DFT results

According to r²SCAN, an extra H atom in amorphous WSi2 (in one cell, at the highest saddle of the easiest endless path, with nearby atoms W 1.82, W 1.85, Si 2.01, Si 2.05 Å away) (remark: a learned potential made the glass) has an imaginary vibrational frequency of H in the fixed host (lowest of three modes) of 457 cm⁻¹, a median of the three hydrogen vibration frequencies in the frozen-host approximation of 926 cm⁻¹ and a ν_max of the three H modes (host fixed) of 1575 cm⁻¹.
According to r²SCAN, an additional H atom in a-Pd₇₈Cu₆Si₁₆ (in one cell, at the highest saddle of the easiest endless path, with nearby atoms Pd 1.66, Pd 1.72, Pd 1.74 Å away) (remark: a learned potential made the glass) has an imaginary vibrational frequency of H in the fixed host (lowest of three modes) of 469 cm⁻¹, a median of the three hydrogen vibration frequencies in the frozen-host approximation of 1219 cm⁻¹ and a ν_max of the three H modes (host fixed) of 1602 cm⁻¹.
At the r²SCAN level, an additional H atom in a-Pd₈₀Si₂₀ (in one cell, at the highest saddle of the easiest endless path, with nearby atoms Pd 1.74, Pd 1.75, Pd 1.82 Å away) (remark: a learned potential made the glass) shows an imaginary vibrational frequency of H in the fixed host (lowest of three modes) of 260 cm⁻¹, a median of the three hydrogen vibration frequencies in the frozen-host approximation of 999 cm⁻¹ and a ν_max of the three H modes (host fixed) of 1350 cm⁻¹.
According to r²SCAN, an additional H atom in a-Ir₄₅Ta₅₅ (in one cell, at the highest saddle of the easiest endless path, with nearby atoms Ir 1.70, Ta 1.86, Ta 1.86 Å away) (remark: a learned potential made the glass) has an imaginary vibrational frequency of H in the fixed host (lowest of three modes) of 640 cm⁻¹, a median of the three hydrogen vibration frequencies in the frozen-host approximation of 1681 cm⁻¹ and a ν_max of the three H modes (host fixed) of 1745 cm⁻¹.
At the r²SCAN level, an additional H atom in a-MoN (in one cell, at the highest saddle of the easiest endless path, with nearby atoms N 1.63, Mo 1.76, Mo 1.95, Mo 2.18 Å away) (remark: a learned potential made the glass) shows an imaginary vibrational frequency of H in the fixed host (lowest of three modes) of 437 cm⁻¹, a median of the three hydrogen vibration frequencies in the frozen-host approximation of 961 cm⁻¹ and a ν_max of the three H modes (host fixed) of 1443 cm⁻¹.
According to r²SCAN, an additional H atom in a-Cu₅₀Zr₅₀ (in one cell, at the highest saddle of the easiest endless path, with nearby atoms Zr 1.91, Zr 1.92, Zr 1.92 Å away) (remark: a learned potential made the glass) has an imaginary vibrational frequency of H in the fixed host (lowest of three modes) of 573 cm⁻¹, a median of the three hydrogen vibration frequencies in the frozen-host approximation of 1594 cm⁻¹ and a ν_max of the three H modes (host fixed) of 1657 cm⁻¹.
According to r²SCAN, an additional H atom in a-Ru₅₀Ta₅₀ (in one cell, at the highest saddle of the easiest endless path, with nearby atoms Ru 1.74, Ta 1.88, Ta 1.90 Å away) (remark: a learned potential made the glass) has an imaginary vibrational frequency of H in the fixed host (lowest of three modes) of 535 cm⁻¹, a median of the three hydrogen vibration frequencies in the frozen-host approximation of 1410 cm⁻¹ and a ν_max of the three H modes (host fixed) of 1713 cm⁻¹.
At the r²SCAN level, an extra H atom in amorphous Ti37Al27C36 (in one cell, at the highest saddle of the easiest endless path, with nearby atoms Al 1.69, Ti 1.86, Al 2.01 Å away) (remark: a learned potential made the glass) shows an imaginary vibrational frequency of H in the fixed host (lowest of three modes) of 330 cm⁻¹, a median of the three hydrogen vibration frequencies in the frozen-host approximation of 928 cm⁻¹ and a ν_max of the three H modes (host fixed) of 1677 cm⁻¹.